{"formula": "tetragonal ordered Mg0.75Cd0.125Zn0.125O", "sg": "P4/mmm", "case": "n-type carriers", "xc": "r²SCAN with spin–orbit coupling", "absolute Seebeck coefficient S(T = 900 K) at doping level N = 1e+18 cm⁻³ [μV/K]": -499, "absolute Seebeck coefficient S(T = 900 K) at doping level N = 1e+19 cm⁻³ [μV/K]": -303, "absolute Seebeck coefficient S(T = 900 K) at doping level N = 1e+20 cm⁻³ [μV/K]": -129}
{"formula": "orthorhombic Ba2MgBiAs", "sg": "Cmc21", "case": "at 300 K", "xc": "r²SCAN+rVV10", "frequency ω at which the normalized cumulative κL reaches 50% [cm-1]": 32, "frequency ω at which the normalized cumulative κL reaches 90% [cm-1]": 81}